Computed values

NaBa₄CuC₂O₁₀ (No. 121) by HSE06 => computed largest gap near E_F 2.856 eV, computed occupied-unoccupied gap 2.856 eV
ruthenium iridium oxide RuIrO₄ (No. 109), (110)-oriented surface, 11.2 Å film by r2SCAN+rVV10 => work function Φ 5.9 eV
Cu₂Ga₄P₂Se₃S (No. 5) by PBEsol => modulus of rigidity (Hill average) 37.32 GPa, Young's modulus (Voigt–Reuss–Hill average) 96.54 GPa, highest phonon frequency at q = 0 for the cell used in the calculation 359.9 1/cm, ΔE_mix vs. I-4m2 CuGa₂PSe₂ and I-4m2 CuGa₂PS₂ 0.229 meV atom⁻¹, polycrystalline Poisson's ratio ν (Hill average) 0.293, longitudinal sound velocity v_l (polycrystalline) 5.061 km/s
InAl₄As₄Sb (No. 160) by PET-OMAD-S+D3(BJ) (machine-learned potential) (remark: without LO-TO splitting) => maximum zone-center phonon frequency (no LO-TO splitting) 375 1/cm
barium platinum germanide BaPtGe₃ (No. 107), bismuth on the germanium site (5-fold site), 1 in 15 by r2SCAN+SOC (remark: doubtful: it includes the strain energy of another functional's geometry) => substitution energy E_sub 0.4 eV
Mg-Pd-Sn compound Mg₂Pd₃Sn (No. 164), (11-20)-oriented surface, 11.3 Å film by r²SCAN => work function Φ 4.3 eV
MgHg₄SeTe₄(010) slab (No. 44), 9.1 Å film by mBEEF (remark: doubtful: it includes the strain energy of another functional's geometry) => surface energy 0.2 J/m2
GeBi₄Te₇ (No. 164), mercury on the bismuth site (site 1 of 2), 1 in 12 by HSE06 (remark: doubtful: it includes the strain energy of another functional's geometry) => substitution energy E_sub 0.8 eV
La₆As₂P₃Se (No. 2), neutral phosphorus vacancy (site 1 of 2), 36-atom cell by PBEsol => DOS within ~0.4 eV of E_F 0.354 states/eV per atom
Zr₃PdPtNiAl₃ (No. 174) by MACE-MPA-0 (machine-learned potential) (remark: doubtful: the cell and its end members may not have kept one structure) => ΔE_mix vs. P-62m Zr₃Pt₂NiAl₃ and P-62m Zr₃Pd₂NiAl₃ -1.614 meV atom⁻¹
Pd-Ag compound PdAg (No. 187) by BLYP (remark: doubtful: it includes the strain energy of another functional's geometry) => formation energy per atom 0.0 eV per atom
Ca2Ir4ZnGe3 (C222), Ga substituting for Ge (5-fold site), 1 in 9 by PBEsol => DOS within ~0.4 eV of E_F 0.368 states/eV per atom